First-principles data

C12H12BN8Tl(100) surface [P-1, #2], terminated by Tl over H, from the bulk band edges
functional: r2SCAN+rVV10
electron affinity: 0.9 eV

GdCoSi2 [Cmcm], (010) surface, ending in Si over Gd
functional: r²SCAN
work function: 4.6 eV

Ga4 Hg1 Sb4 Te1(0001) surface [R3m, #160], terminated by a half layer of Hg over Sb, from the bulk band edges
functional: HSE06
ionization potential: 4.5 eV

Lu3Al5O12 [Ia-3d], O vacancy
functional: DD-RSH-CAM
remark: further charges may be stable
transition level above valence band (+2/+1): 4.76 eV
transition level below conduction band (+2/+1): 3.77 eV
transition level above valence band (+1/0): 5.14 eV
transition level below conduction band (+1/0): 3.39 eV

MnFe4SiB2 [I4/mcm], (101) surface, ending in half a plane of Si over Fe
functional: r²SCAN
surface energy: 2.6 J/m²

Al2 Ca1 O6 Si1 [Cc, #9], Al_Ca
functional: r2SCAN with HSE06 band edges
emission width at 300 K (hole capture at charge 0): 0.86 eV

Ag1 Cl3 Cs2(001) surface [Pnma, #62], terminated by Cs over Cl, from the bulk band edges
functional: r2SCAN+rVV10
ionization potential: 4.6 eV

Cl1 O1 Pa1 S1 [R3m, #160]
functional: r2SCAN+rVV10
layer thickness between outermost nuclei: 3.67 Å
layer strain when freed: 0.0 %
layer spacing in the crystal: 6.61 Å
shortest contact between layers: 3.68 Å

YPd2In [Fm-3m], (100) surface, ending in half a plane of Pd over YIn
functional: r²SCAN
outer atoms move out from slab middle (Pd): -0.32 Å

YAG (YAG), Cr_Al, site 16a at 0 0 0, in the growth that favours it most
functional: r2SCAN with HSE06 band edges
formation energy with Fermi level in mid gap: 0.06 eV

Ag1 Cd1 Cu1 Se4 Si1 [I-4, #82], Cr_Cu, in the growth that favours it most
functional: r2SCAN with HSE06 band edges
remark: further charges may be stable
formation energy with Fermi level in mid gap: 1.35 eV

Br8 Sn3 V1 [R-3m, #166]
functional: r2SCAN+U+rVV10
exfoliation energy: 10.9 meV/Å²
exfoliation energy: 56 meV/atom
exfoliation energy from a better stacking: 11.5 meV/Å²
layer ionisation energy: 5.93 eV

As4 Ca3 Cu2 Zn2 [P-3m1, #164], Mg_Cu, in the growth that favours it most
functional: r2SCAN with HSE06 band edges
formation energy with Fermi level in mid gap: 1.78 eV

Ag4 Ba3 Cu2(100) surface [C2/m, #12], terminated by Ag over Cu
functional: r²SCAN
work function: 3.3 eV

La3CrN5 [I4/mcm], (101) surface, ending in half a plane of N over N and La
functional: r²SCAN
surface energy: 1.1 J/m²

As2 Sr1 Zr1(10-11) surface [R-3m, #166], terminated by Sr over As
functional: r2SCAN+rVV10
work function: 2.2 eV

C14 Laves phase TiFe2(0001) surface, terminated by Fe over Ti and, on the other side, terminated by Ti over 3 Fe
functional: r²SCAN
mean surface energy: 2.80 J/m²
mean tensile surface stress averaged over directions: 1.6 N/m

strontium stannate [Cmcm, #63], Ni_Sn
functional: r2SCAN with HSE06 band edges
remark: further charges may be stable
zero phonon line (hole capture at charge -1): 2.17 eV
relaxation energy (hole capture at charge -1): 0.89 eV
mean phonon energy (hole capture at charge -1): 44 meV
lower bound on the Huang Rhys factor (hole capture at charge -1): 20.3
classical barrier to nonradiative capture (hole capture at charge -1): 0.46 eV
emission peak if radiative (hole capture at charge -1): 1.28 eV

O7 Sn1 Ti3 [P2_1/m, #11], neutral V_O, site 2e at 0.34 0.25 0.45, O-rich
functional: r²SCAN
remark: Another defect let the crystal relax to a form that is 3 meV per atom lower, so the crystal is unstable at 0 K
unrelaxed formation energy: 4.87 eV
change of net moment: 0.0 μB

B2 Ru5 Ta3(100) surface [P4/mbm, #127], terminated by B over Ru
functional: r²SCAN
work function: 4.7 eV

trirutile nickel antimonate, neutral V_O, site 4f at 0.31 0.31 0, O-rich
functional: r2SCAN+U
formation energy: 4.1 eV

SnO2, Al migration by the interstitial mechanism, rutile, charge +3
functional: HSE06
remark: this method missed its lab check
migration barrier (along [0 0 1]): 0.20 eV

Se1 Si1 Y2(100) surface [I4_1/amd, #141], terminated by Se1 Si1 Y2 over Se1 Si1 Y2
functional: r²SCAN
work function: 3.8 eV

Co1 Fe3(101) surface [I4/mmm, #139], terminated by a half layer of Fe over Fe, Fe and Co
functional: r²SCAN
tensile surface stress averaged over directions: 1.6 N/m